Simulation summary

HSE06 hybrid DFT gives a (01$\bar{1}$2) slab of rhombohedral Ba$_{4}$ZrO$_{6}$ (barium zirconium oxide) in R$\bar{3}$c (a half layer of Ba termination above O, from the bulk band edges) an electron affinity of -0.90 eV.